First-principles data

non-crystalline In–Ga–Zn oxide with [In]:[Ga]:[Zn] = 2:1:1, O atom (neighbours Ga at 1.84 Å (which has 4 O), In at 2.13 Å (6 O), In at 2.19 Å (6 O); 2.58 Å from the defect) at interstitial H (charge -1; as H on metal; nearest metals In at 1.8 Å, Ga at 2.6 Å, Zn at 2.7 Å, Zn at 2.7 Å and In at 2.7 Å) by DFT (r2SCAN) (remark: such values missed their lab check; a learned potential made the glass; usually not the lowest form at this charge; includes a lasting rearrangement of the glass) → quadrupole coupling C_Q of ¹⁷O 4.48 MHz, field-gradient asymmetry η 0.80
non-crystalline In–Ga–Zn oxide with [In]:[Ga]:[Zn] = 3:1:2, Ga atom (neighbours O at 1.80, 1.82, 1.85 and 1.89 Å; nearest metal Zn at 2.84 Å; 2.59 Å from the defect) at interstitial H (charge 0; as H on metal; nearest metals Zn at 1.9 Å, In at 2.0 Å, Ga at 2.6 Å, In at 2.9 Å and Zn at 3.0 Å) by LAK on r2SCAN geometries (remark: a learned potential made the glass; the structure isn't a minimum in HSE06; this form is never the stable one in HSE06) → net s spin on the atom (in its PAW sphere) -0.002 electrons, net p spin on the atom (in its PAW sphere) -0.003 electrons, net d spin on the atom (in its PAW sphere) 0.000 electrons
Si0.5Ge0.5(100)(2×1)-H with all dimer atoms singly H-terminated, reaction Si-H* + TiCl4 → Si-TiCl3* + HCl (ligand exchange on a hydrogen-ended surface), surface supercell of 1.22 nm² by RPBE//r2SCAN+rVV10 (remark: not checked against measurements; one random arrangement of the alloy) → activation barrier (from the adsorbed state) 1.66 eV, transition-state energy (relative to the separated reactants) 2.16 eV, reverse barrier (from the adsorbed products) 0.25 eV, overall barrier (largest rise from any state to a later one, desorption included) 2.16 eV
amorphous SiO2 with 4.1 OH per nm², MoCl5 adsorbed on a full inhibitor layer of HCOOH (bound by HCOOH + OH* → CHO2* + H2O; 4.1 per nm²), 1.45 nm² cell by transition-state theory on r2SCAN+rVV10 (remark: not checked against measurements; one patch of a glass that a learned potential made; the slab has a lower form; with estimated vibrations) → Arrhenius activation energy of molecular desorption (400 °C) 0.89 eV, log10 of the prefactor of molecular desorption in s⁻¹ (400 °C) 17.6, log10 of the rate constant of molecular desorption in s⁻¹ (250 °C) 8.9, log10 of the rate constant of molecular desorption in s⁻¹ (400 °C) 10.9, log10 of the rate constant of molecular desorption in s⁻¹ (550 °C) 12.1
diamond cubic Si in Fd-3m, no. 227, defect pair of substitutional Au and substitutional Al, charge +1, spin 1/2, about Cs symmetry, nucleus: Si with 4 Si at 2.33 to 2.36 Å, 6.17 Å from the atom with the most spin, mean of 2 alike by hybrid DFT (HSE06) (remark: the isotropic part lacks core polarization) → isotropic ²⁹Si hyperfine coupling a -6.68 MHz, axial ²⁹Si hyperfine coupling b (A∥ = a + 2b) -4.05 MHz
NiZr3O in Cmcm, no. 63, r²SCAN geometry, a < c < b setting by LAK → mean Fermi velocity 3.59 ×10⁵ m/s
Ti(CH3NCH2) adsorbate on a Si/Ti-terminated (131) slab of C54-type TiSi2 (bulk axes a < b < c) by rev-vdW-DF2 → net Bader charge on the adsorbate 0.38 e, work function change on adsorption (one adsorbate per 1.11 nm²) -0.41 eV, highest harmonic wavenumber of the adsorbate 3051 cm-1
a-InGaZnO4 (low density, 5.24 g/cc), O atom (neighbours Ga at 1.84 Å (which has 4 O), Zn at 1.92 Å (4 O), In at 2.33 Å (4 O); 3.23 Å from the defect) at an O vacancy (charge +1; the missing O was bonded to 1 In, 1 Ga and 2 Zn; nearest metals In at 1.9 Å, Zn at 2.3 Å, Zn at 2.4 Å, Ga at 2.7 Å and Zn at 3.6 Å) by HSE06 on r2SCAN geometries (remark: not checked against measurements; a learned potential made the glass; this form is never the stable one in HSE06) → isotropic ¹⁷O hyperfine coupling -61.4 MHz, principal ¹⁷O hyperfine value (smallest in size) -48.7 MHz, principal ¹⁷O hyperfine value (middle in size) -48.9 MHz, principal ¹⁷O hyperfine value (largest in size) -86.7 MHz
slab model of the orthorhombic Pca21 ZrO2 (100) surface (free-standing, 3 cation layers), polar axis along c, clean surfaces by r2SCAN on r2SCAN+rVV10 geometries (remark: not checked against measurements) → energy of the crystal that it was cut from relative to the bulk monoclinic (P21/c) phase 50.0 meV per cation
β-Si3N4(0001) with 6.0 NH2 and 6.0 NH per nm², reaction N-Hf(NMe2)3* + N2H4 → N-Hf(NMe2)2(NHNH2)* + HNMe2 (co-reactant's ligand exchange; following N-H* + Hf(NMe2)4 → N-Hf(NMe2)3* + HNMe2; the grafted Hf is bonded to one NH and one NH2 of the surface), 1.50 nm² cell by ωB97M-V//r2SCAN+rVV10 (remark: r2SCAN+rVV10 missed its lab check on barriers; a higher saddle may lie on the way) → activation barrier (from the adsorbed state) 1.27 eV, transition-state energy (relative to the separated reactants) 0.39 eV, reverse barrier (from the adsorbed products) 1.05 eV
CH2* -> CH* + H* on IrSi(011) with Si termination, in the b < a < c setting by harmonic transition-state theory on optB88-vdW//rev-vdW-DF2 (remark: the same calculation in rev-vdW-DF2 missed its lab check on barriers) → log10 of the forward rate constant in s⁻¹ (200 °C) 0.7, log10 of the forward rate constant in s⁻¹ (300 °C) 2.9, log10 of the forward rate constant in s⁻¹ (400 °C) 4.5, log10 of the backward rate constant in s⁻¹ (300 °C, per site at unit coverages) 8.8
Yb-doped, O-deficient tetragonal HfO2 (P42/nmc) with Yb on 12.5% of cation sites and compensating vacancies on 3.12% of O sites, stress-free, Hf28Yb4O62 SQS supercell, one configuration by DFT (r2SCAN) (remark: the same calculation in r2SCAN+rVV10 missed its lab check; the tetragonal cell is distorted, and is tetragonal only on average; the cell is held, and may deform if free; nearer to cubic than to tetragonal) → mean static permittivity (at fixed strain) 26.3, lowest principal static permittivity (at fixed strain) 24.4, middle principal static permittivity (at fixed strain) 25.6, highest principal static permittivity (at fixed strain) 29.0
reaction RuCp2* → Ru(cyclo[CCHCHCHCH])(Cp)* + H* on Ru(0001) precovered with 10.1 O per nm², A = 1.59 nm² by harmonic transition-state theory on r2SCAN+rVV10//rev-vdW-DF2 (remark: the same calculation in rev-vdW-DF2 missed its lab check on clean surfaces' barriers; the barrier may be too low, as DFT didn't follow the whole path; any barrier to entering the layer is left out; may be too fast, as any rise to the separated fragments isn't counted) → log10 of the reaction probability per collision from the gas (300 °C, if the layer doesn't block it) 0.0
gaseous Ag(PMe3), name: (trimethylphosphine)silver by r2SCAN-D4//ωB97X-D3(BJ) (remark: not checked against measurements) → vertical ionization energy 5.33 eV, adiabatic ionization energy 5.22 eV, vertical electron affinity 0.06 eV, adiabatic electron affinity (the anion is in loosely held pieces) 0.84 eV, anion vertical detachment energy (the anion is in loosely held pieces) 1.40 eV
gas-phase negative ion formation via e⁻ + VO(NH2)3 → V(NH2)3 + O⁻ by ωB97M-V//ωB97X-D3(BJ) (remark: not checked against measurements; unsure, as CCSD(T) disagrees) → thermochemical threshold energy at 0 K 4.43 eV
gas-phase dissociative ionization e⁻ + HfCp2(OMe)2 → HfCp(OMe)2⁺ + Cp + 2 e⁻ by PBE0-D3(BJ)//ωB97X-D3(BJ) (remark: not checked against measurements) → thermochemical threshold energy at 0 K 9.17 eV
Ir(CH2CHCCH2)* on Ir(111) by RPBE//rev-vdW-DF2 (remark: the same calculation in rev-vdW-DF2 missed its lab check) → formation energy (against Ir(s), CH4(g) and H2(g)) 5.71 eV
ScOs2 in P63/mmc by hybrid DFT (HSE06) (remark: not checked against measurements) → Fermi surface area summed over both spins 26.3 Å⁻², mean Fermi velocity 4.05 ×10⁵ m/s, density of states at the Fermi level 0.759 states/(eV atom)
bare TiN(100), reaction EtOH → C2H5O* + H* (by C-H scission, with the H going to the surface's N; EtOH = ethanol), 1.16 nm² cell by RPBE//r2SCAN+rVV10 (remark: not checked against measurements) → reaction energy (from the separated reactants to the adsorbed products) 1.33 eV
OH⁻-mediated Si–O bond scission in the SiO2 model cluster Si(OH)2F-OSiH3 in water, 1 further explicit water, etchant at 1 mol/L, associative path by B3LYP-D4/C-PCM (remark: this method missed its lab check; with so few waters the separated reactants lie too high, so the etchant seems too reactive) → Gibbs energy rise at 25 °C (between the two points that set ωB97M-V's barrier) 61.4 kJ/mol
an O vacancy near the interface of amorphous ZrO2 on amorphous Al2O3, 1.1 Å into the amorphous Al2O3 from interface 2, at a site bonded to 2 Al + 1 Zr by hybrid DFT (HSE06) (remark: one site in one model; a metastable level; this method missed its lab check) → vertical level above valence band of amorphous ZrO2 (charge +1 to 0) 5.08 eV, relaxation energy after the vertical transition (charge +1 to 0) 1.39 eV, vertical level above valence band of amorphous ZrO2 (charge 0 to +1) 2.16 eV, relaxation energy after the vertical transition (charge 0 to +1) 1.53 eV, mass-weighted displacement ΔQ between the charge states (+1/0) 3.5 amu^½ Å
gas-phase reaction MoCl5(SH) → MoCl5 + SH by a collision-limit estimate on ωB97M-V//PBE0-D3(BJ) (remark: not checked against measurements; unsure, as CCSD(T) disagrees) → log10 of an upper bound on the high-pressure rate constant in s⁻¹ (200 °C) 12.8
elementary step *WF5 + *AlH3F → *WHF5 + *AlH2F on the W(110) surface by optB88-vdW//rev-vdW-DF2 (remark: the same calculation in rev-vdW-DF2 missed its lab check; only an estimate, as no saddle converged; further bonds break past the saddle; the top lies below the separated reactants or products) → activation barrier from the separately adsorbed reactants 0.99 eV
anatase TiO2 with 1 Zn for Ti and 1 O vacancy in 8 formula units, lowest arrangement found, stress-free, space group Cm, the ideal anatase cell's axes a ≤ b by DFT (LDA) (remark: the same calculation in PBEsol on the r2SCAN+rVV10 structure missed its lab check) → optical permittivity along a 6.23, optical permittivity along b 5.42, optical permittivity along c 5.70